Computed values

compound	symmetry	method	result
Mg<sub>30</sub>ZnNiO<sub>32</sub>	P4/mmm	r2SCAN+U	electron density-of-states effective mass 8.8 m0; effective density of states in the conduction band at room temperature 6.5e+20 per cm³; separation between the lowest conduction band and the next one of the same spin 0.02 eV; ΔE from CBM to opposite-spin CBM 0.66 eV; hole effective mass 1.9 m0; valence-band density-of-states effective mass 2.3 m0
C18H20N2S2	P-1	r2SCAN+rVV10	Bader volume averaged over C sites 10.0 Å³; Bader volume averaged over H sites 6.3 Å³; Bader volume averaged over N sites 15.4 Å³; Bader volume averaged over S sites 25.8 Å³